Calculated properties

* BaSrAg2Se3 (space group Cm): hybrid DFT (HSE06) formation energy referenced to the C2/m phases of Ba₂Ag₂Se₃ and Sr₂Ag₂Se₃ 7.963 meV per atom
* BaSr₃Ag₄Se₆ (space group Cm, monoclinic): DFT (LDA) (remark: doubtful: it includes the strain energy of another functional's geometry) formation energy referenced to the C2/m phases of Ba₂Ag₂Se₃ and Sr₂Ag₂Se₃ -5.908 meV per atom
* Ba₃SrAg₄Se₆ (space group Cm, monoclinic): hybrid DFT (HSE06) formation energy referenced to the C2/m phases of Ba₂Ag₂Se₃ and Sr₂Ag₂Se₃ -7.597 meV per atom